* PtAl3(110) surface (No. 62), thickness t = 7.6 Å: r²SCAN surface energy 1.25 J/m²
* Pt5Al(100) surface (No. 12), thickness t = 5.7 Å: BEEF-vdW (remark: doubtful: it includes the strain energy of another functional's geometry) surface energy 1.53 J/m²
* ScNi4As2(001) surface (No. 136), thickness t = 9.3 Å: PBEsol surface energy 1.84 J/m²
* CaY2Se4 (Imma), (110) surface, 14.5 Å film: LDA (remark: doubtful: it includes the strain energy of another functional's geometry) surface energy 0.55 J/m²
* Ni7Al3(010) surface (No. 12), thickness t = 7.3 Å: MACE-MPA-0 (machine-learned potential) surface energy 2.36 J/m²
* CoIn(10-11) surface (No. 191), thickness t = 10.4 Å: PET-OMat-S (machine-learned potential) surface energy 1.14 J/m²
* MgNi2In4(10-11) surface (No. 166), thickness t = 11.1 Å: SG4 (remark: doubtful: it includes the strain energy of another functional's geometry) surface energy 0.97 J/m²
* Nb3W2Mo4(10-10) surface (No. 164), thickness t = 15.5 Å: HISS (remark: doubtful: it includes the strain energy of another functional's geometry) surface energy 3.61 J/m²
* Ta2WCo9 (P-3m1), (0001) surface, 6.2 Å film: EAM (force field) surface energy 2.16 J/m²
* double perovskite Sr2LuNbO6(010) surface, thickness t = 5.8 Å: MACE-MPA-0 (machine-learned potential) surface energy 1.00 J/m²
* YO (yttrium monoxide) (No. 166), (11-20) facet, thickness t = 10.7 Å: HSE06 (remark: doubtful: it includes the strain energy of another functional's geometry) surface energy 0.94 J/m²
* CaRuSn(100) surface (No. 129), thickness t = 13.5 Å: PBEsol surface energy 1.28 J/m²
* Nb2VW(110) surface (No. 225), thickness t = 6.7 Å: PET-OMat-S (machine-learned potential) surface energy 2.33 J/m²
* Hg2Zn3Se4Te (R3m), (010) surface, 6.3 Å film: rev-vdW-DF2 (remark: doubtful: it includes the strain energy of another functional's geometry) surface energy 0.35 J/m²
* YbH2O2Cl(010) surface (No. 11), thickness t = 3.5 Å: PBEsol surface energy 0.35 J/m²
* YZrGe(100) surface (No. 129), thickness t = 4.1 Å: PET-MAD-S 1.6 (machine-learned potential) surface energy 1.50 J/m²
* Y2Sc3GaN6(100) surface (No. 12), thickness t = 20.6 Å: MACE-MPA-0 (machine-learned potential) surface energy 0.85 J/m²
* Hf4CuGa (P4/mcc), (101) surface, 4.0 Å film: PBEsol surface energy 1.97 J/m²
* Ba2As (Fm-3m), (110) surface, 13.6 Å film: vdW-DF2 (remark: doubtful: it includes the strain energy of another functional's geometry) surface energy 0.38 J/m²
* Mo4BSi(101) surface (No. 124), thickness t = 5.5 Å: PBEsol surface energy 2.87 J/m²
* BaAg2SiS2Te2(100) surface (No. 5), thickness t = 7.1 Å: r²SCAN+SOC (remark: doubtful: it includes the strain energy of another functional's geometry) surface energy 0.24 J/m²
* perovskite strontium hafnium sulfide(100) surface, thickness t = 14.1 Å: HSE06 surface energy 0.59 J/m²
* Na3CrO4 (I-42m), (100) surface, 12.5 Å film: PBEsol surface energy 0.63 J/m²
* BaScAs(101) surface (No. 129), thickness t = 15.9 Å: HSE06 (remark: doubtful: it includes the strain energy of another functional's geometry) surface energy 0.83 J/m²
* YNiZn3(001) surface (No. 11), thickness t = 13.0 Å: PBEsol surface energy 1.31 J/m²
* IrRh2 (I41/amd), (001) surface, 11.4 Å film: r²SCAN surface energy 2.97 J/m²
* FeB-type zirconium monogermanide(110) surface, thickness t = 5.1 Å: PET-OMat-S (machine-learned potential) surface energy 1.34 J/m²
* MgHfPtZn(110) surface (No. 216), thickness t = 9.1 Å: HSE06 (remark: doubtful: it includes the strain energy of another functional's geometry) surface energy 1.53 J/m²
* YB6 (yttrium hexaboride) (No. 221), (110) facet, thickness t = 8.6 Å: r²SCAN surface energy 2.87 J/m²
* SrNiAl2(11-20) surface (No. 160), thickness t = 6.3 Å: r²SCAN surface energy 1.06 J/m²
* MgHg4Se5 (I-4m2), (100) surface, 8.7 Å film: BEEF-vdW (remark: doubtful: it includes the strain energy of another functional's geometry) surface energy 0.22 J/m²
* Nb2RuTe4(110) surface (No. 12), thickness t = 7.1 Å: PBEsol surface energy 0.78 J/m²